Simulation summary

We ran rVV10 on C18H12CuS12 [P-1] and found that its formation energy per atom is 0.0 eV atom⁻¹.